First-principles data

[GGA-PBEsol] hexagonal GeO2, Pt(i) diffusion, path: the lowest for long-range travel along one line, charge 0 (remark: a rival form or path lies close; not checked against measurements): lowest principal component of the activation elastic dipole tensor, transition state minus the orientation average of the ground state (positive if the crystal expands) = -3.4 eV, intermediate principal value of the saddle-point elastic dipole tensor relative to the orientation-averaged ground state (positive = expansive) = 1.2 eV, largest principal value of the saddle-point elastic dipole tensor relative to the orientationally averaged ground-state dipole tensor (positive for lattice expansion) = 4.5 eV